First-principles data

layered hexagonal (held flat) AlN with Li on 4.17% of the cation sites and Si on 8.33% of the cation sites, stress-free, one quasi-random Al42Si4Li2N48 cell / r2SCAN+rVV10 / mean Bader charge of Al 2.53 e / mean Bader charge of Si 3.17 e / mean Bader charge of Li 0.87 e / mean Bader charge of N -2.51 e
zinc blende AlN co-doped with 16.7% In and 16.7% La on the cation sites, zero pressure, one Al32In8La8N48 SQS / r2SCAN+rVV10 / mean Bader charge of Al 2.48 e / mean Bader charge of La 1.80 e / mean Bader charge of In 1.48 e / mean Bader charge of N -2.20 e
antipolar orthorhombic (Pbca) HfO2 with Al on 3.12% of the cation sites and P on 3.12% of the cation sites, stress-free, one quasi-random Hf30AlPO64 cell / r2SCAN+rVV10 / mean Bader charge of Al 2.60 e / mean Bader charge of Hf 2.73 e / mean Bader charge of P 3.83 e / mean Bader charge of O -1.38 e
Ca/Hf co-doped rocksalt Al0.75Sc0.25N with 8.33% Ca and 8.33% Hf on the cation sites, zero pressure, one Al28Sc12Hf4Ca4N48 SQS / r2SCAN+rVV10 / mean Bader charge of Al 2.51 e / mean Bader charge of Sc 1.89 e / mean Bader charge of Ca 1.38 e / mean Bader charge of Hf 2.40 e / mean Bader charge of N -2.25 e
Ca/Sn co-doped rocksalt AlN with 12.5% Ca and 12.5% Sn on the cation sites, zero pressure, one Al36Ca6Sn6N48 SQS / r2SCAN+rVV10 / mean Bader charge of Al 2.52 e / mean Bader charge of Sn 2.20 e / mean Bader charge of Ca 1.39 e / mean Bader charge of N -2.34 e
Al0.75Sc0.25N:Si,C (layered hexagonal, planarity enforced, Si = 2.08% of cations, C = 2.08% of anions), zero pressure, one Al35Sc12SiCN47 SQS / r2SCAN+rVV10 / mean Bader charge of Al 2.51 e / mean Bader charge of Sc 1.88 e / mean Bader charge of Si 3.09 e / mean Bader charge of N -2.35 e / mean Bader charge of C -3.12 e
cubic zinc blende Al0.75Sc0.25N with P replacing 4.17% of the anions, zero pressure, one Al36Sc12P2N46 SQS / r2SCAN+rVV10 / mean Bader charge of Al 2.47 e / mean Bader charge of Sc 1.88 e / mean Bader charge of N -2.33 e / mean Bader charge of P -2.34 e